DFT results

At the r²SCAN+rVV10 level, La3MnSe6 (#36) shows a ⟨V_Bader⟩(La) of 22.1 Å3, a ⟨V_Bader⟩(Mn) of 14.9 Å3 and a ⟨V_Bader⟩(Se) of 35.0 Å3.